PET-OMat-S (machine-learned potential) predicts that a CaGa2SiN4(100) slab (space group I-42m) (d_slab = 7.4 Å) has a surface energy of 2.12 J/m².
DFT-PBEsol gives NbRhAs (space group Pnma) a transverse speed of sound in a polycrystal of 2.779 km/s and an elastic Debye temperature of 376.2 K.
r2SCAN+SOC predicts that TiPt4Au4 (space group Cm) has a density of states within about 0.4 eV of the Fermi level of 0.395 states/eV per atom.
DFT-r2SCAN gives Ni_Mo in scheelite-type SrMoO4 (site fraction 1/4) (remark: doubtful) a calculated widest gap near the Fermi level of 1.614 eV.
r2SCAN+SOC predicts that NiCuIn3 (space group P3m1) has a density of states within about 0.4 eV of the Fermi level of 0.244 states/eV per atom.
DFT-r2SCAN predicts that S substituting for F in PtAgF6 (space group R-3) (1 in 24) has a density of states within about 0.4 eV of the Fermi level of 0.606 states/eV per atom.
DFT-r2SCAN predicts that a Zr8C3N2(110) slab (space group C2/m) (d_slab = 5.6 Å) has a work function of 3.26 eV.
DFT (LDA) predicts that a CdSnCl6(11-20) slab (space group R-3) (d_slab = 9.4 Å) (remark: doubtful: it includes the strain energy of another functional's geometry) has a surface energy of 0.33 J/m².